Computed values

Be-doped GaSb (F-43m, 6.25% of Ga sites substituted, 1.1×10²¹ cm⁻³) (r2SCAN+rVV10-optimized lattice of the undoped material, ordered uncharged dopants) was studied in DFT (r2SCAN) (remark: not checked against measurements), where its spin-orbit correction to the Fermi level's depth below the valence band maximum of the undoped host with rigid bands at the same hole density equals 0.197 eV.